First-principles data

We ran LDA on As2S2Se (R-3m) ((0001) in-plane biaxial strain of +1.5%) and found that its mean electron effective mass is 0.16 electron masses.
When C18H10Cl2O2Te2 (P-1) is calculated with r²SCAN+D3(BJ), the mean electron effective mass is 3.01 electron masses.
When CsO2Cl (Cmcm) ((100) in-plane biaxial strain of -3%) is calculated with PBEsol, the mean electron effective mass is 0.77 electron masses.
When MnC18N5H16O4 (P-1) is calculated with r2SCAN (remark: doubtful), the mean electron effective mass is 5.32 electron masses.
When C10H14O4Pt (P-1) (at 4 GPa) is calculated with rVV10 (remark: doubtful: the cell isn't fully relaxed), the mean electron effective mass is 2.53 electron masses.
We ran PBEsol on ordered KO4I0.5Br0.5 (I-4m2) and found that its mean electron effective mass is 0.72 electron masses.
When CSe2 (P4_2/mnm) is calculated with TASK (remark: doubtful), the mean electron effective mass is 1.59 electron masses.
When TlCu2InCl6 (R-3) is calculated with N12, the mean electron effective mass is 0.52 electron masses.
When C16H10ZnN4O2 (P-1) (at 2 GPa) is calculated with r²SCAN+D3(BJ) (remark: doubtful), the mean electron effective mass is 6.38 electron masses.
When As2SSe2 (R-3m) (uniaxial [11-20] strain of +2.4%) is calculated with HSE06+D3, the mean electron effective mass is 0.15 electron masses.
When α-Si3N4 (P31c) (sheared by +3.6% between the [0001] and [11-20] axes) is calculated with GFN1-xTB (tight binding), the mean electron effective mass is 0.94 electron masses. Measurements on Si3N4 (amorphous) find an electron mass of 0.5 m_e (film, approximate value).
We ran HISS on C4H10N2O4 (Pccn) ((010) in-plane biaxial strain of +1%) and found that its mean electron effective mass is 2.65 electron masses.
When AtIBr2 (Cmc21) is calculated with TASK (remark: doubtful), the mean electron effective mass is 0.43 electron masses.
When Mg2CdSn3O6 (Cm) (sheared by +2.25% between the [100] and [010] axes) is calculated with vdW-DF2, the mean electron effective mass is 0.36 electron masses.
We ran LDA on a 2D sheet of ordered As2S1.5Te1.5 (biaxial strain ε_∥ = +3%) and found that its mean electron effective mass is 0.11 electron masses.
When ordered Mg0.25Cd0.25Zn0.5S (I-42m) ((001) in-plane biaxial strain of +1.5%) is calculated with r2SCAN, the mean electron effective mass is 0.21 electron masses.